DFT results

formula; space group; system; theory; remark; result
surface reaction HCOOH_ads → COOH_ads + H_ads on Rh(111) with 3.0 × 10¹⁴ cm⁻² of preadsorbed PF3; -; 1.01 nm² surface supercell; optB88-vdW//rev-vdW-DF2; "the same calculation in rev-vdW-DF2 missed its lab check on clean surfaces' barriers; the clean surface's value is doubtful"; difference in gas-referenced transition-state energy between the covered and clean surfaces (covered − clean) -0.14 eV
bare cubic TaN(100), distorted; -; "surface Ta atom (bonded to 5 N, and to C of the adsorbate; 0.6 Å below the adsorbate-free surface's top heavy atom; one of 2 alike) beside intact adsorbed thiophene, coverage 0.65 per nm²"; r2SCAN ΔSCF on r2SCAN+rVV10 geometries; "its lab check passed, but had no case like this; the thin slab distorts; the surface is metastable, as it has a lower form; the slab is probably too thin, so it may be 0.4 eV off"; "Ta 4f7/2 chemical shift referenced to the substrate's own Ta 4f7/2 line -0.15 eV; initial-state term of ΔEB(Ta 4f7/2) relative to the substrate line -0.22 eV; Ta 4f7/2 core-level shift from the substrate line (final-state part only) 0.07 eV"
CH3NH(ads) → CH3(ads) + NH(ads) on Pt(111); -; -; harmonic transition-state theory on RPBE//rev-vdW-DF2; -; "log10 kf(200 °C) in s⁻¹ -6.2; log10 kf(300 °C) in s⁻¹ -2.7; log10 kf(400 °C) in s⁻¹ -0.3; base-10 logarithm of the per-site reverse rate constant in s⁻¹ at 300 °C and unit coverages -5.6"
rutile GeO2; P42/mnm; Si on Ge's site next to a vacancy of Ge, charge -2, spin 1, about C1 symmetry, nucleus: O with 1 Si at 1.80 Å and 2 Ge at 1.90 to 1.96 Å, 6.33 Å from the atom with the most spin; r2SCAN on HSE06 geometries; in a test radical the isotropic part was over 25% off the all-electron value; "isotropic ¹⁷O hyperfine constant A_iso -15.9 MHz; ¹⁷O dipolar hyperfine coupling T (A∥ = a_iso + 2T) -11.6 MHz"
ordered Hf0.5Zr0.5O2; #65; interstitial titanium atom; DD-RSH-CAM; "a lower state may be missing; less sure for a partly filled d or f shell; this method missed its lab check"; charge-state transition level (+/-) under the CBM 0.58 eV
pristine bixbyite-type Y2O3(111); -; "F atom (in F5Mo; bonded to Mo, and to Y of the surface) of reacted MoF6 (split into F5Mo (on O and Y) and F (on Y)), adsorbate coverage of 0.52 per nm²"; PBEsol ΔSCF on r2SCAN+rVV10 geometries; "not checked against measurements; other products may be lower; less sure, as electrons probably drifted into a level that the hole pulls down"; F 1s BE shift (reference: F attached to Mo in MoF6 vapor) -2.82 eV
ordered Ga0.125Al0.875N; #8; substitutional gold impurity at the aluminum site, ordered alloy, Wyckoff position 2a, coordinated by 4 N at an average distance of 1.90 Å; DD-RSH-CAM; -; "zero-phonon line for hole capture in charge state -2 3.21 eV; Franck–Condon shift for hole capture at charge -2 0.61 eV; average phonon energy for hole capture in charge state -2 72 meV; S (Huang–Rhys, lower bound) for h⁺ capture at q = -2 8.4; classical barrier for nonradiative hole capture in charge state -2 2.79 eV; Eem (radiative h⁺ capture, initial charge -2) 2.60 eV"
hydroxylated α-Al2O3(0001) surface with 15.3 bridging OH groups per nm²; -; "band of the bend of OH bonded to two Al (the highest in wavenumber of 3 such; one mode per cell) at the reacting site after the step O-SiMe3* + TiCl4 → O-TiCl3* + SiMe3Cl (earlier: SiMe3(NMe2) binds at O-H and loses NMe2 as HNMe2), 1.4 nm² supercell"; DFT (PBEsol); "not checked against measurements; the product may have lower forms; rough, from few k-points"; infrared band strength per cell, summed over the two in-plane axes 280 km/mol
Si0.5Ge0.5(100) with Si–OH and Ge–H on every dimer, alternating between the two sides of the row; -; etch step (*GeH)(*Si)2Si(OH) + H2O(g) + H2O(g) → (*GeH)(*Si)Si(OH)2 + *SiH + H2O(g) (H2O breaking the Si-Si back bond, with a second H2O as the proton's relay), 1.22 nm² surface cell, reaction at Si breaking its 2.36 Å bond, initial-state bond distances 1.66 Å (O), 2.35 Å (Si), 2.36 Å (Si) and 2.47 Å (Ge); r2SCAN+rVV10; "its k-points omit Γ, so the gap may be too wide; one random arrangement of the alloy"; lowest unoccupied orbital energy ε_LUMO of the slab relative to E_vac (post-step, any volatile product removed) -3.09 eV
single Bi atom adsorbed on Ag(100); -; -; RPBE; the same calculation in r2SCAN+rVV10 missed its lab check on metal adatoms; atomic adsorption energy with respect to the isolated atom (negative means binding) -2.275 eV
the reactant complex of the gas-phase ligand exchange Nb((CH3)3CN)(N(CH3)2)3 + AlH(CH3)2 → NbH((CH3)3CN)(N(CH3)2)2 + Al(N(CH3)2)(CH3)2; -; singlet; ωB97X-D3(BJ); -; "scissile Nb–N bond distance 1.96 Å; Nb-N Mayer bond order (bond broken by the reaction) 1.06; scissile Al–H bond distance 1.69 Å; Al-H Mayer bond order (bond broken by the reaction) 0.56; r(Nb–H) for the bond made in the reaction 2.08 Å; MBO(Nb–H) for the bond formed during the reaction 0.37"
β-Si3N4; -; nitrogen vacancy paired with a substitutional boron impurity at the silicon site, at the N site with 3 Si neighbors (average distance 1.73 Å), spin moment 1 μB in the +1 charge state and 0 μB in the 0 charge state; r2SCAN meta-GGA; "one charge is never the lowest (negative U); this method missed its lab check"; "charge-state transition level (+/0) referenced to the VBM 0.21 eV; charge-state transition level (+/0) under the CBM 4.77 eV"